First-principles data

rev-vdW-DF2//r2SCAN+rVV10 gives the reaction ZrH* + 3 F* → ZrHF3(g) at the added Zr atom (originally bonded to 6 F) on β-ZrF4(100) bearing one additional ZrF4 unit (1.54 nm² surface cell) (remark: not checked against measurements) an energy change on desorption of the etch product of 1.40 eV.